DFT results

compound; symmetry; theory; E_form [eV atom⁻¹]
tetragonal IrMo4Ta5; P4/mmm; r2SCAN meta-GGA; -0.29
tetragonal Ga2PtPd9; P4/mmm; r2SCAN meta-GGA; -0.32
hexagonal AuPd2Mg3Sc3; P-62m; r2SCAN meta-GGA; -0.61
tetragonal Pt3FeCa2Si4; P-4m2; r2SCAN meta-GGA; -0.86
monoclinic C11H15ClN2O2; P2_1/m; r2SCAN+rVV10; -0.15
La6RuSe5; C2/m; r2SCAN+rVV10; -1.92
orthorhombic AuRu2Sc8; Imm2; r2SCAN meta-GGA; -0.46
triclinic Mo5Ag4O17; P-1; r2SCAN meta-GGA; -1.67
Na3ErCl6; P21/c; r2SCAN+rVV10; -2.37
hexagonal BaAsN; P-6m2; r2SCAN+rVV10; -0.88
tetragonal Pd9Co2Cr; P4/mmm; r2SCAN meta-GGA; -0.04
trigonal Fe2Sr3TeO9; P-3c1; r2SCAN+U; -2.35
hexagonal Pd6YP4; P-6m2; r2SCAN meta-GGA; -0.66
tetragonal IrRhCsSb2; I-4m2; r2SCAN+rVV10; -0.47
monoclinic Zr6NiN3; P2_1/m; r2SCAN meta-GGA; -1.24
cubic NpPrRb2O6; Fm-3m; r2SCAN meta-GGA; -2.78